We ran LAK on r2SCAN geometries on an O atom (bonded to 2 In and 1 Ga; 3.89 Å from the defect) at an O vacancy (charge +2; the missing O was bonded to 3 In; nearest metals In at 2.3 Å, In at 2.5 Å, In at 2.7 Å, Ga at 3.2 Å and Ga at 3.6 Å) in InGaZnO$_4$ (amorphous, low density, 4.75 g/cm³) (remark: such values missed their lab check; a learned potential made the glass) and found that its ¹⁷O C_Q is 4.08 MHz.
When the gas-phase dissociative electron attachment e⁻ + VCp → V + Cp⁻ is calculated with CCSD(T)//ωB97X-D3(BJ) (remark: not checked against measurements; a ground state's spin is unsure), the 0 K thermochemical threshold energy is 1.91 eV.
When the Si–N bond-breaking reaction between H$_3$PO$_4$ and Si(NH$_2$)$_2$F-NHSiH$_3$ (silicon nitride in the cluster approximation) under aqueous conditions (2 additional explicit H₂O, etchant at 1 mol L⁻¹, associative reaction path) is calculated with ωB97M-V/SMD//B3LYP-D4 (remark: this method missed its lab check), the reactant-complex free energy at 25 °C, referenced to the free reactants is 4.3 kJ mol⁻¹, the free energy of the Si–O bond-forming transition state TS1 relative to the isolated reactants at 25 °C is 5.9 kJ mol⁻¹, the Gibbs energy change from the separated reactants to the first intermediate (adduct) at 25 °C is -42.3 kJ mol⁻¹, the ΔG‡ of TS2 (2 H transfers) measured from the separated reactants at 25 °C is -27.5 kJ mol⁻¹, the G(INT2, adduct) − G(separated reactants) at 25 °C is -61.2 kJ mol⁻¹ and the ΔG(TS3, Si–O formation) vs. separated reactants at 25 °C is -42.8 kJ mol⁻¹.
We ran PBEsol on r2SCAN geometries on an Al atom dissolved interstitially in amorphous La$_2$Si$_2$O$_7$ (E$_F$ halfway between the valence and conduction band edges) (remark: not checked against measurements; a learned potential made the glass) and found that its equilibrium charge state is 3 e.
We ran PBEsol ΔSCF on r2SCAN+rVV10 geometries on a surface F atom (bonded to Al, and to Hf of the adsorbate; 0.2 Å below the adsorbate-free surface's top heavy atom; one of 2 alike) beside intact adsorbed HfCl4 on AlN(0001) with 75% F coverage relative to the top-layer Al sites (coverage 1.00 × 10¹⁴ cm⁻²) (remark: its lab check passed, but had no case like this; the slab has an unscreened polarization field; the slab's own field lowers the top's lines by roughly 0.55 eV against the substrate's; a bond of the surface opens) and found that its F 1s core ionization energy (relative to the vacuum level of the surface with no adsorbate, calibrated using one experimental peak) is 692.36 eV.
When subsurface interstitial H under the Sc-terminated ScSi(010) surface (axes c < a < b, 1.7 H atoms/nm², most stable site up to 2.15 Å deep) is calculated with r2SCAN+rVV10 on rescaled rev-vdW-DF2 geometries (remark: the same calculation in rev-vdW-DF2 missed its lab check on pure metals), the E$_{abs}$(H) vs. ½ H$_2$(g) (exothermic if < 0) is 0.46 eV and the ΔE relative to on-surface H is 0.85 eV.
When the MoSi$_2$(112) surface reaction SiH$_3$Cl* → SiH$_2$Cl* + H* (tetragonal structure, Si-terminated slab, 16.9 at./nm² of preadsorbed Si) (supercell area of 1.24 nm²) is calculated with RPBE//rev-vdW-DF2 (remark: the surface itself rearranges; the layer rearranges into a lower form than its reference; the layer has a lower arrangement that the search missed; counts from the reactant's rearranged layer), the E$_a$,rev (from separately adsorbed products) is 1.82 eV.
When the reaction [C2H2N3]* + HfCl4 → Cl* + [C2H2N3]HfCl3 at a full inhibitor layer of 1,2,4-triazole (bound by triazole + NH2* → C2H2N3* + NH3; 3.4 per nm²), less one molecule per cell, on NH$_2$/NH-terminated amorphous Si$_3$N$_4$ (4.3 NH$_2$/nm², 4.3 NH/nm²) (in-plane cell area 1.16 nm², pressure of the gas 10 Pa) is calculated with transition-state theory on HSE06-D3(BJ)//r2SCAN+rVV10 (remark: not checked against measurements; its edge-sharing tetrahedra may be unusually reactive; one patch of a glass that a learned potential made; the slab has a lower form; with estimated vibrations), the Arrhenius-form activation energy for release of the gaseous product from the surface at 250 °C is 0.91 eV and the log10(k$_{des}$/s⁻¹) of the gaseous product at 250 °C is 9.3.
When a surface Mo atom (bonded to 10 Mo, and to Al of the adsorbate; 0.1 Å above the adsorbate-free surface's top heavy atom; one of 2 alike) beside intact adsorbed AlMe2Cl on clean (110) surface of molybdenum (coverage 0.89 × 10¹⁴ cm⁻²) is calculated with r2SCAN on r2SCAN+rVV10 geometries (remark: at best metastable, as a reacted form is lower), the Mo Bader charge (ground state) is 0.02 e and the Bader charge of Mo with the core hole (hole charge included) is -0.43 e.
When the entrance-channel complex of the gas-phase WOF$_4$ + Al(CH$_3$)$_3$ → WO(CH$_3$)F$_3$ + Al(CH$_3$)$_2$F exchange reaction (spin multiplicity 1) is calculated with ωB97M-V//ωB97X-D3(BJ) (remark: not checked against measurements), the H$_{rel}$ (298 K, separated reactants as zero) is -22.9 kJ mol⁻¹.
We ran PBEsol on N in an interstitial site of the Σ3 (111)[1$\bar{1}$0] symmetrical tilt boundary in CsCl-structured RhAl (1 solute atom per 0.61 nm²) (remark: not checked against measurements; the fracture surfaces are metastable) and found that its Rice-Wang change in work of separation per solute atom, solute at its most stable site on either fracture surface (negative if embrittling) is -1.46 eV.
When gaseous Cu(OH)(Me-amd) (name: (N,N'-dimethylacetamidinato)(hydroxo)copper) is calculated with ωB97X-D3(BJ), the Cu Hirshfeld charge is 0.59 e, the charge on the hydroxy group from Hirshfeld population analysis is -0.37 e, the Hirshfeld charge on the N,N'-dimethylacetamidinato ligand is -0.23 e, the Hirshfeld ρ$_s$(Cu) is 0.64, the Hirshfeld spin population on the hydroxo ligand is 0.16 and the Hirshfeld spin population on the N,N'-dimethylacetamidinato ligand is 0.19.
When CH3C(O)CHC(CH2)O adsorbed on Ru(0001) precovered with 15.7 Si per nm² (1.59 nm² cell) is calculated with r2SCAN+rVV10//rev-vdW-DF2 (remark: the same calculation in rev-vdW-DF2 missed its lab check on clean surfaces; the search may have missed a lower arrangement of the layer), the E$_f$ [CH$_4$(g)/H$_2$O(g)/H$_2$(g) reference] is 3.33 eV.
We ran HSE06//r2SCAN+rVV10 on the removal of one surface atom as SiBr4(g) on initially bare Si0.5Ge0.5(100), with buckled dimers (p(2×2)), after adsorbing 13.1 Br per nm² (1.23 nm² cell) (remark: not checked against measurements; a rebuilt layer, which a real surface needn't reach; an upper bound; one random arrangement of the alloy) and found that its minimum removal energy over the sites sampled, any ligands coming from the surface is -0.05 eV.
When CHCCHO on the (0001) surface of cobalt is calculated with optB88-vdW//rev-vdW-DF2 (remark: the same calculation in rev-vdW-DF2 missed its lab check on binding energies), the G$_{ads}$ (harmonic), 10 Pa, 200 °C is -1.77 eV, the G$_{ads}$ (harmonic), 10 Pa, 300 °C is -1.47 eV and the G$_{ads}$ (harmonic), 10 Pa, 400 °C is -1.17 eV.
We ran DD-PBE0 on HSE06 geometries on the Si self-interstitial ($\mathrm{Si_{i}}$) in Si (charge +1, spin 1/2, about C3v symmetry, nucleus: Si with 5 Si at 2.35 to 2.52 Å, 2.52 Å from the atom with the most spin, mean of 3 alike) (remark: this charge is never the stable one; the isotropic part lacks core polarization) and found that its ²⁹Si a$_{iso}$ is -4.08 MHz and its anisotropic HF interaction constant b for ²⁹Si (defined by A∥ = a + 2b) is -0.55 MHz.
We ran CCSD(T)//ωB97X-D3(BJ) on gaseous SeF6 (name: selenium hexafluoride) and found that its adiabatic EA is 2.81 eV.
We ran r2SCAN+rVV10 on rescaled r2SCAN geometries on sulfur trapped by the aluminum vacancy in NiAl (Pm$\bar{3}$m, cubic) (S adjacent to 8 Ni and 6 Al, including the cost of creating the Al vacancy, relative to gas-phase S$_2$ and pure aluminum) (remark: not checked against measurements) and found that its energy of solution ΔE$_{sol}$ (ZPE not included) is 1.94 eV and its solution energy including r2SCAN zero-point energy is 1.93 eV.
We ran r2SCAN-D4//ωB97X-D3(BJ) on the gas-phase dissociative electron attachment e⁻ + Sb(vinyl) → Sb⁻ + C2H3 (remark: not checked against measurements) and found that its 0 K thermochemical threshold energy is 1.33 eV.
We ran r2SCAN on a free-standing 0.99 nm thick (110) film of CuAl2 (I4/mcm) (9 atomic layers, both faces Al-terminated and cut 1.35 Å above the next Al layer, with 4.9 F atoms/nm² adsorbed in an ordered layer on the top face) (remark: this method missed its lab check on elements' work functions) and found that its (Φ$_{top}$ + Φ$_{bottom}$)/2 is 4.38 eV.
We ran harmonic transition-state theory on rev-vdW-DF2 on the reaction HN(CH3)2* → N(CH3)2* + H* on Ir(111) (remark: this method missed its lab check on barriers) and found that its log10 of the forward rate coefficient in s⁻¹ at 200 °C is 4.0, its log10 of the forward rate coefficient in s⁻¹ at 300 °C is 5.6, its log10 of the forward rate coefficient in s⁻¹ at 400 °C is 6.8, its log10 of the reverse rate constant in s⁻¹ at 300 °C, per site at unit coverages is 7.2 and its log10 of the reactive sticking coefficient at 300 °C is 0.0.
When the initial uptake of HfCl4 after the inhibitor trichloro(propyl)silane (100 Pa; a full layer wherever it stays) on clean W(110) vs. amorphous SiO$_2$ with 4.1 OH/nm² (precursor pressure at the surface 10 Pa) is calculated with transition-state theory on rev-vdW-DF2//r2SCAN+rVV10 (no better than guessing on published processes) (remark: this method missed its lab check on sticking probabilities; first steps on ideal surfaces, not a film's selectivity; one patch of a glass that a learned potential made; the slab has a lower form; this approach missed its lab check on selectivity; uptake on W(110) is rough), the base-10 logarithm of the uptake rate on W(110) relative to SiO$_2$ at 150 °C is 0.1 and the base-10 logarithm of the uptake rate on W(110) relative to SiO$_2$ at 250 °C is 0.2.
We ran scalar-relativistic PBE0 on a neutral Se atom interacting with a neutral Hf atom in vacuum (zero of energy at infinitely separated atoms, lowest electronic state obtained) (remark: not checked against measurements; lacks spin-orbit coupling, which matters here) and found that its interatomic potential at 1 Å is 191.5 eV, its interatomic potential at 1.1 Å is 121.9 eV, its interatomic potential at 1.2 Å is 78.37 eV, its interatomic potential at 1.3 Å is 50.94 eV, its interatomic potential at 1.4 Å is 32.48 eV and its interatomic potential at 1.5 Å is 19.36 eV.
When the gas-phase reaction Mo(NtBu)2(StBu)2 + SiH4 → Mo(NtBu)2H(StBu) + SiH3(StBu) is calculated with transition-state theory on ωB97M(2)//PBE0-D3(BJ) (remark: not checked against measurements), the log10 of the reaction frequency per molecule (s⁻¹) in 100 Pa of co-reactant at 200 °C is -8.4, the log10 of the reaction frequency per molecule (s⁻¹) in 100 Pa of co-reactant at 300 °C is -6.6 and the log10 of the reaction frequency per molecule (s⁻¹) in 100 Pa of co-reactant at 400 °C is -5.2.
We ran ωB97X-D3(BJ) on gaseous Ru(OSiH2OSiH2OSiH2OSiH2CH2CH3)Cp(CO)2 and found that its μ$_{tot}$ is 6.74 D.
When Ca5Pb3 (P63/mcm) (r2SCAN structure) is calculated with r2SCAN + Boltzmann transport with a constant mean free path (remark: this method missed its lab check; so anisotropic that a polycrystal's value can lie far from the mean), the 295 K ordinary Hall coeff. (low field, B along a, − for electrons, + for holes) is -1.78 ×10⁻¹⁰ m³/C, the R$_H$ (ordinary, B → 0, B ∥ c, T = 295 K, negative if electron-like) is -32.8 ×10⁻¹⁰ m³/C and the ordinary Hall coefficient R$_0$ in the weak-field limit at 295 K, averaged over directions (negative for electron-like carriers) is -12.1 ×10⁻¹⁰ m³/C.
We ran r2SCAN+rVV10 + transition-state theory with a kT/h prefactor on a regular Ga-O bond near the interface of amorphous SiO2 on β-Ga2O3(010) (1.5 Å into the β-Ga2O3 from interface 1, total charge 0, reaction: Ga-O + H2 → Ga-H + H-O) (remark: one path at one site in one model; not checked against measurements) and found that its lg(k$_f$/s⁻¹), ZPE-corrected, at 125 °C is -3.5, its lg(k$_f$/s⁻¹), ZPE-corrected, at 400 °C is 3.4, its zero-point-corrected log10 of the reverse reaction rate in s⁻¹ at 125 °C is 4.2 and its zero-point-corrected log10 of the reverse reaction rate in s⁻¹ at 400 °C is 8.0.
When SiMe3F adsorbed on hydroxylated monoclinic ZrO2(-111), with 4.5 bridging OH per nm² (coverage 0.75 per nm², reacted: split into SiC3H9 (on O) and F (on Zr), 1 Si-F bond opened) is calculated with r2SCAN+rVV10 (remark: not checked against measurements; other products may be lower), the E$_{ads}$ for reactive adsorption from the gas phase (negative if exothermic) is -1.32 eV.
We ran r2SCAN with semicore states on an O atom (bonded to 1 In and 2 Zn at 1.90 to 2.11 Å) in amorphous oxide with a metal composition of In:Ga:Zn = 3:1:1 (sample 3, generated by quenching, no defect introduced) (remark: such values missed their lab check; a learned potential made the glass) and found that its ¹⁷O C_Q is 3.20 MHz.
We ran DD-RSH-CAM on Cu incorporated on the Si sublattice ($\mathrm{Cu_{Si}}$) in alpha-quartz SiO$_2$ (P3$_2$21, trigonal) (remark: less sure for a partly filled d or f shell; the carriers may be the host's own; a charge may not be stable; the host's gap may be too wide; this method missed its lab check) and found that its donor level (+/0) above E$_v$ is 3.42 eV and its donor level (+/0) below E$_c$ is 7.50 eV.
When cyclo[CH(SiCl)CHCHCHCH]* on Ni-terminated δ-Ni$_2$Si(100) (b < a < c setting) is calculated with optB88-vdW//rev-vdW-DF2 (remark: the same calculation in rev-vdW-DF2 missed its lab check; some starts fell apart, so it may be short-lived), the formation energy referenced to gas-phase HCl, SiH$_4$, CH$_4$ and H$_2$ is 2.75 eV.
We ran RPBE on L12 NbRu$_3$ (Pm$\bar{3}$m, cubic) and found that its cell parameter a is 3.9135 Å.